DFT results

DFT-HSE06 gives Pd4Sn (space group Cmmm, No. 65) a bulk modulus of 140 GPa.
DFT-PBEsol gives BaMnSnSb (space group Cmcm) a bulk modulus of 50 GPa.
PET-OMAD-S (machine-learned potential) predicts that AgMgPt6 (space group Fm-3m, No. 225) has a bulk modulus of 225 GPa.
PET-OMat-S (machine-learned potential) predicts that Ga3AlAs2Sb2 (space group Pmm2) has a bulk modulus of 52 GPa.
DFT-r2SCAN gives Au4CuSn (space group C2/m, No. 12) a bulk modulus of 117 GPa.
DFT-PBEsol gives Cl6InPbSc (space group P312, No. 149) a bulk modulus of 17 GPa.
DFT-PBEsol gives AgPt2Zn (space group Pmmm, No. 47) a bulk modulus of 194 GPa.
MACE-MPA-0 (machine-learned potential) predicts that Au2CaPt (space group P4/mmm, No. 123) has a bulk modulus of 111 GPa.